DFT results

1. hexagonal Ti3NiAl3Si2 in P-62m: r²SCAN principal EFG component Vzz at the Si site -1.39 ×10²¹ V/m², asymmetry parameter of the electric field gradient at Si 0.00
2. Mg4ZnIn5 in P4/mmm: r²SCAN principal EFG component Vzz at the Zn site -0.88 ×10²¹ V/m², asymmetry parameter of the electric field gradient at Zn 0.00, magnitude of the Zn quadrupole coupling constant 2.59 MHz, highest nuclear quadrupole resonance frequency of zinc 0.778 MHz
3. monoclinic BaSnSiSe4 in P2_1/m: r2SCAN+rVV10 principal EFG component Vzz at the Ba site 4.52 ×10²¹ V/m², asymmetry parameter of the electric field gradient at Ba 0.51, magnitude of the Ba quadrupole coupling constant 25.8 MHz, highest nuclear quadrupole resonance frequency of barium 13.4 MHz, principal EFG component Vzz at the Sn site 9.97 ×10²¹ V/m², asymmetry parameter of the electric field gradient at Sn 0.70
4. La3TiAl8 in R3m: r²SCAN principal EFG component Vzz at the Ti site 0.02 ×10²¹ V/m²